DFT results

orthorhombic TaTiSi4 in No. 22, +2% isotropic strain within the (010) plane | r²SCAN | cell volume per atom 14.7 Å³ per atom